{"compound": "Ni3Pt2CoFe2", "space_group": "Pmmm", "system": "external pressure of 16 GPa", "method": "revTPSS", "magnetic moment [μB per atom]": 1.3}
{"compound": "NbTaGd2O8", "space_group": "P2", "method": "HSE06 hybrid DFT", "magnetic moment [μB per atom]": 1.2}
{"compound": "CoRh3", "space_group": "Pm-3m", "system": "+1.5% uniaxial strain parallel to [110]", "method": "DFT-LDA", "magnetic moment [μB per atom]": 0.0}
{"compound": "FeCuSi", "space_group": "Cmcm", "method": "HISS", "magnetic moment [μB per atom]": 0.0}
{"compound": "YTiCl6", "space_group": "Fm-3m", "method": "SCAN+rVV10", "magnetic moment [μB per atom]": 0.1}
{"compound": "Cr2Hf3C4N", "space_group": "R3m", "method": "DFT (PBEsol)", "remark": "doubtful", "magnetic moment [μB per atom]": 0.1}
{"compound": "neptunium dihydride", "space_group": "Fm-3m", "method": "r2SCAN+SOC", "remark": "not the ground state", "magnetic moment [μB per atom]": 1.1}
{"compound": "LaNi2S4", "space_group": "I41/a", "system": "spins alternating (001) planes", "method": "DFT (PBEsol)", "magnetic moment [μB per atom]": 0.0}
{"compound": "VFeRhPt", "space_group": "Pmmm", "system": "at 12 GPa", "method": "DFT (PBEsol)", "remark": "doubtful", "magnetic moment [μB per atom]": 0.4}
{"compound": "stannite CoCu2GeSe4", "method": "r2SCAN meta-GGA", "remark": "not the ground state", "magnetic moment [μB per atom]": 0.4}
{"compound": "GaPdRhNi", "space_group": "F-43m", "system": "+2% (001) biaxial strain, out-of-plane dimension fixed", "method": "TM", "magnetic moment [μB per atom]": 0.2}
{"compound": "HfTiV2Se2Te6", "space_group": "P1", "method": "HISS", "magnetic moment [μB per atom]": 0.3}
{"compound": "Ni4Pt7", "space_group": "P-1", "system": "(010) in-plane biaxial strain of -2%", "method": "r2SCAN meta-GGA", "magnetic moment [μB per atom]": 0.5}
{"compound": "NiPd2Fe", "space_group": "P2/m", "method": "DFT (PBEsol)", "magnetic moment [μB per atom]": 1.1}
{"compound": "GaCrCo2O6", "space_group": "R3", "system": "+1.6% (0001) biaxial strain, out-of-plane dimension fixed", "method": "vdW-DF-C09", "magnetic moment [μB per atom]": 0.3}
{"compound": "Bi2NiMn6", "space_group": "P-62m", "system": "-3% (10-10) biaxial strain, out-of-plane dimension fixed", "method": "DFT (PBEsol)", "magnetic moment [μB per atom]": 0.0}